crystal; symmetry; system; observed; functional; result
Ir2Cu; I4/mcm; -; -; DFT (r2SCAN); density of states within about 0.2 eV of the Fermi energy 1.219 states/eV per atom
B2 ScPt; -; -; -; DFT (PBEsol); "density of states within about 0.2 eV of the Fermi energy 0.586 states/eV per atom; average vF 7.667 10⁵ m/s; m.p. 2161 K"
WMoS2Se2; P-6m2; -1% uniaxial strain along [1-100]; -; DFT-LDA; "strain-induced change in total energy 1.217 meV per atom; σ_uniaxial (tensile > 0) -2.172 GPa"
anti-NiAs-type niobium nitride; -; P63/mmc starting geometry; "NbN (phase not stated): shear modulus = 156 GPa (isotropic average); NbN (ε, hexagonal, P63/mmc): Young's modulus = 480 GPa"; PET-MAD-S 1.6 (machine-learned potential); "G_Hill 180.2 GPa; VRH-averaged elastic modulus E 431.9 GPa; C11 480.4 GPa; C12 168.6 GPa; C13 64.70 GPa; C33 589.6 GPa"